Computed values

| crystal | space group | case | method | result |
|---|---|---|---|---|
| HfSnS$_2$Se$_2$ | Pm | freestanding sheet, 2 layers | PBE+D3(BJ) | mean distance to the closest neighbouring atom 2.582 Å; z$_{max}$ − z$_{min}$ of the atomic positions 9.101 Å; mean spacing of neighbouring layers 6.003 Å |
| (11$\bar{2}$0)-oriented 2H-copper indium oxide surface | P6$_3$/mmc | 6.6 Å film | DFT (PBEsol) | mean distance to the closest neighbouring atom 1.889 Å; distance between the top and bottom atomic planes of the slab 5.006 Å; shortest nearest-neighbor distance 1.811 Å |
| (110)-oriented zincblende mercury telluride surface | - | 7.0 Å film | DFT (PBE) | mean distance to the closest neighbouring atom 2.824 Å; distance between the top and bottom atomic planes of the slab 5.058 Å; shortest nearest-neighbor distance 2.812 Å |
| (010)-oriented TiCrO$_4$ surface | Cmmm | 6.5 Å film | DFT (PBE) | mean distance to the closest neighbouring atom 1.854 Å; distance between the top and bottom atomic planes of the slab 5.877 Å; shortest nearest-neighbor distance 1.796 Å |